First-principles data

chalcopyrite CuAlS$_{2}$ was studied in PET-OMAD-S (machine-learned potential), where its formation energy from the elements equals -0.84 eV/atom.
Within GGA-PBE, CuPt-ordered Ga2AsSb (space group R3m) is found to have a formation energy from the elements of -0.23 eV/atom.
Y$_{3}$Sc$_{4}$N$_{7}$ (space group C2/m, #12) was studied in PET-OMAD-S (machine-learned potential), where its formation energy from the elements equals -1.95 eV/atom.
Within r²SCAN+rVV10, Ga$_{4}$AlPAs$_{4}$ (space group I-4m2, #119) (remark: doubtful: it includes the strain energy of another functional's geometry) is found to have a formation energy from the elements of -0.48 eV/atom.
TiWTa2Ge4Si4 (space group C222) was studied in WC (remark: doubtful: it includes the strain energy of another functional's geometry), where its formation energy from the elements equals -0.33 eV/atom.
Within PBE+D3(BJ), InAl$_{5}$N$_{6}$ (space group Cm, #8) (remark: doubtful: it includes the strain energy of another functional's geometry) is found to have a formation energy from the elements of -1.19 eV/atom.
Ti$_{2}$NbN$_{3}$ (space group I4/mmm, #139) was studied in GGA-PBE (remark: doubtful: it includes the strain energy of another functional's geometry), where its formation energy from the elements equals -1.52 eV/atom.
Within MACE-MPA-0 (machine-learned potential), BaSrZrRuO$_{6}$ (space group F-43m, #216) is found to have a formation energy from the elements of -2.65 eV/atom.
Within GGA-PBE, Al$_{4}$As$_{3}$Sb (space group Pmm2, #25) is found to have a formation energy from the elements of -0.39 eV/atom.
In$_{2}$Al$_{3}$As$_{4}$Sb (space group R3m, #160) was studied in GGA-PBEsol, where its formation energy from the elements equals -0.26 eV/atom.
LiBiHfTiO6 (space group R3) was studied in GGA-PBE (remark: doubtful: it includes the strain energy of another functional's geometry), where its formation energy from the elements equals -2.56 eV/atom.
Within SCAN, TaNb$_{2}$P$_{3}$ (space group C2, #5) (remark: doubtful: it includes the strain energy of another functional's geometry) is found to have a formation energy from the elements of -1.04 eV/atom.
Cu2O (space group Pn-3m) was studied in PBE+D3 (remark: doubtful: it includes the strain energy of another functional's geometry), where its formation energy from the elements equals -0.31 eV/atom. When Cu2O (Pn-3m) is measured, the formation enthalpy is -168.6 kJ/mol (cubic).
Within GGA-PBE, Mn$_{4}$Co$_{3}$NiAl$_{4}$Si$_{4}$ (space group P-43m, #215) is found to have a formation energy from the elements of -0.43 eV/atom.
cubic In$_{2}$Ge$_{2}$O$_{7}$ was studied in SevenNet-0+D3(BJ) (machine-learned potential), where its formation energy from the elements equals -1.74 eV/atom.
A sheet of HfTiSe$_{4}$ (space group C2/m, #12) (1 monolayer) was studied in PET-OMat-S (machine-learned potential) (remark: doubtful: it includes the strain energy of another functional's geometry), where its formation energy from the elements equals -1.21 eV/atom.